Simulation summary

PET-OMAD-S+D3(BJ) (machine-learned potential) predicts that In3 P2 Sb1 in P3m1, trigonal has an atomic volume of 27.3 Å³/atom.
SevenNet-0 (machine-learned potential) gives Ge1 Hf1 O7 Y2 in Cm, monoclinic (+1.6% uniaxial strain along [010]) an atomic volume of 15.6 Å³/atom.